r2SCAN+rVV10 predicts that one H2 molecule on free-standing monolayer h-BN with a 13-atom hole of the three rings about one B, singly H-terminated at all 9 rim atoms (remark: r2SCAN+rVV10 missed its lab check on the few such cases measured) has a physical adsorption energy (negative = energetically favorable) of -0.074 eV.
r2SCAN+rVV10 predicts that the reaction As2(g) → As2* (adsorption of a growth species) on clean (2×2)-reconstructed InP(111)A surface (1.80 nm² slab cell) (remark: not checked against measurements) has an E_ad (< 0 for a bound adsorbate) of -1.51 eV.